Simulation summary

r2SCAN gives the monoclinic Ba₂PtZn₂ (201̄) surface [C2/m] (Zn termination above Ba) a tensile surface stress τ averaged over in-plane directions of 0.5 N/m. r2SCAN predicts that the orthorhombic MgO₄RhZn (011) surface [Imma] (half a plane of Rh termination above Zn) has a tensile surface stress τ averaged over in-plane directions of -1.9 N/m.